DFT results

According to HSE, La4InAgS8 [F-43m] has a mixing energy relative to La<sub>5</sub>AgS<sub>8</sub> and In<sub>5</sub>AgS<sub>8</sub> in the F-43m structure of 20.55 meV atom⁻¹.